Computed values

We ran r2SCAN+rVV10 on the ligand transfer F* + Al(CH3)3 → CH3* + AlF(CH3)2, which hands CH3 to a top Hf atom (originally bonded to 6 F; already with 1 CH3 in place of as many F) on HfF4(100) surface (1.52 nm² cell) (remark: the saddle may be that of another motion) and found that its transition-state Bader charge of the reacting F atom is -0.85 e, its transition-state Bader charge of the reacting Al atom is 2.38 e and its transition-state Bader charge of the reacting C atom is -0.46 e.